## bare Co(0001), Co atom (in C5H5Co; bonded to 5 C, and to 3 Co of the surface) of the adsorbed product of the step Co(C5H5)(CO)* → Co(C5H5)* + CO* (earlier: CoCp(CO)2 dissociates at its bond to CO), coverage 1.19 per nm²
PBEsol ΔSCF on r2SCAN+rVV10 geometries results
remark: its lab check passed, but had no case like this; its calibration, in a metal, may not carry over; the product may have lower forms; about the mean of a spin-split line; less sure for a transition metal in a compound
Co 2p3/2 binding energy (referenced to the Fermi level, calibrated to one measured line): 778.28 eV